DFT results

TaNbB (Cmcm) by r2SCAN meta-GGA => closest B–B contact distance 1.89 Å, shortest Nb–B bond length 2.43 Å, shortest Ta–B bond length 2.57 Å
Co₃FeS₈ (R3̄) by r2SCAN meta-GGA => closest S–S contact distance 2.09 Å, shortest Fe–S bond length 2.27 Å, shortest Co–S bond length 2.31 Å
MnPd2Au6 (C2/m) by r2SCAN meta-GGA => shortest Mn–Au bond length 2.80 Å, shortest Pd–Au bond length 2.81 Å, closest Au–Au contact distance 2.85 Å
KMo(SO₄)₂ (P3̄) by r2SCAN+U => shortest S–O bond length 1.45 Å, shortest Mo–O bond length 2.12 Å, shortest K–O bond length 2.93 Å
La₂Pd₃Ge₄Si (P4̄m2) by r2SCAN meta-GGA => shortest Pd–Ge bond length 2.47 Å, shortest Ge–Si bond length 2.57 Å, shortest La–Ge bond length 3.33 Å
RbK₂PuI₈ (P1̄) by r2SCAN+U => shortest Pu–I bond length 3.01 Å, closest I–I contact distance 3.22 Å, shortest K–I bond length 3.56 Å, shortest Rb–I bond length 3.89 Å
Sr₅InGa₅ (P6̄m2) by r2SCAN meta-GGA => closest Ga–Ga contact distance 2.67 Å, shortest Sr–Ga bond length 3.29 Å, shortest Sr–In bond length 3.35 Å
GaGe4V20S40 (I-4) by r2SCAN meta-GGA => shortest Ge–S bond length 2.26 Å, shortest V–S bond length 2.27 Å, shortest Ga–S bond length 2.31 Å
Pd2GaAl4 (R-3m) by r2SCAN meta-GGA => shortest Pd–Ga bond length 2.51 Å, shortest Pd–Al bond length 2.54 Å
UPtGa₅ (P4/mmm) by r2SCAN meta-GGA => shortest Pt–Ga bond length 2.57 Å, closest Ga–Ga contact distance 2.79 Å, shortest U–Ga bond length 2.97 Å
Fr₂TlAlH₆ (Fm3̄m) by r2SCAN meta-GGA => shortest Al–H bond length 1.79 Å, shortest Tl–H bond length 2.69 Å, shortest Fr–H bond length 3.20 Å
ordered Ba₀.₅Sr₀.₅Ga₂ (P6/mmm) by r2SCAN meta-GGA => closest Ga–Ga contact distance 2.52 Å, shortest Sr–Ga bond length 3.47 Å, shortest Ba–Ga bond length 3.61 Å
CsCd₂MnBr₈ (P1̄) by r2SCAN+U+rVV10 => shortest Mn–Br bond length 2.48 Å, shortest Cd–Br bond length 2.55 Å, shortest Cs–Br bond length 3.59 Å
SrZnNpO₅ (C2/c) by r2SCAN meta-GGA => shortest Zn–O bond length 1.94 Å, shortest Np–O bond length 2.00 Å, shortest Sr–O bond length 2.46 Å
ordered K₀.₅Li₀.₅MgBr₃ (C2/c) by r2SCAN+rVV10 => shortest Mg–Br bond length 2.47 Å, shortest Li–Br bond length 2.49 Å, shortest K–Br bond length 3.16 Å
C₁₃H₁₀F₃N₃O₂ (P1̄) by r2SCAN+rVV10 => closest C–C contact distance 1.37 Å